Simulation summary

crystal; space group; method; remark; ΔEf [eV atom⁻¹]
Hg3Cd5S8; P3m1; AM05; doubtful: it includes the strain energy of another functional's geometry; -0.4